Computed values

formula; symmetry; system; functional; result
CuInSe2; R3m, #160; -; TM; DOS near EF (about ±0.2 eV) 0.105 states/eV per atom
V2Te; I4/mmm, #139; -; PBEsol; "DOS near EF (about ±0.2 eV) 1.193 states/eV per atom; average Fermi velocity 2.833 10⁵ m/s; direction-averaged ωp 4.617 eV; Drude plasma frequency for light polarized in the basal plane 4.766 eV; (ρλ)_ab 9.398 10⁻¹⁶ Ω m²"
TaVGa; Imma, #74; (100) plane strained biaxially by -0.5%; optB88-vdW; DOS near EF (about ±0.2 eV) 0.736 states/eV per atom
MgY2Rh2; Immm; at 3 GPa; LDA; DOS near EF (about ±0.2 eV) 0.526 states/eV per atom
Cu2Zn3O5; R3m; -; HSEsol; DOS near EF (about ±0.2 eV) 0.279 states/eV per atom
CaZnAgIn; F-43m, #216; -; optB86b-vdW; "DOS near EF (about ±0.2 eV) 0.341 states/eV per atom; average Fermi velocity 8.773 10⁵ m/s"
YScPdPt; Amm2, #38; in the unit cell of YScPdCu; optB88-vdW; "DOS near EF (about ±0.2 eV) 0.720 states/eV per atom; average Fermi velocity 4.042 10⁵ m/s"
PrInSe2; Amm2; -; r2SCAN+SOC; "DOS near EF (about ±0.2 eV) 0.709 states/eV per atom; maximum site-projected spin moment 1.985 μ_B; maximum on-site orbital magnetic moment (absolute value) 0.456 μ_B"
Sc2NiSb; Amm2, #38; -; HSE06; "DOS near EF (about ±0.2 eV) 0.385 states/eV per atom; average Fermi velocity 4.101 10⁵ m/s; G_VRH 53.94 GPa; Young's modulus (Voigt–Reuss–Hill average) 136.2 GPa; Voigt-Reuss-Hill Poisson ratio ν_VRH 0.262; polycrystalline longitudinal sound velocity 5.465 km/s"
Cu3Al; I4/mmm, #139; -; rSCAN; "DOS near EF (about ±0.2 eV) 0.299 states/eV per atom; average Fermi velocity 10.18 10⁵ m/s"
Ti2GaN; R3m, #160; -; HSE06; "DOS near EF (about ±0.2 eV) 0.325 states/eV per atom; average Fermi velocity 4.650 10⁵ m/s"
Ti4CN3; Cmmm, #65; -; r2SCAN; DOS near EF (about ±0.2 eV) 0.362 states/eV per atom